Computed values

DFT-PBEsol run on CaCu5As4 in P-3m1, #164 finished: formation energy per atom = -0.14 eV atom⁻¹
PET-OMat-S (machine-learned potential) run on TaW6Ti in P4/mmm, #123 finished: volume = 16.3 Å3/atom
BEEF-vdW run on Mn5Co6Al in Cmmm, #65 finished: net spin moment = 1.67 μB per atom
SevenNet-l3i5 (machine-learned potential) run on Y4FeNi3 in I4/mmm, #139 (remark: without LO-TO splitting) finished: highest phonon wavenumber at q = 0 (without LO–TO splitting) = 197 cm^-1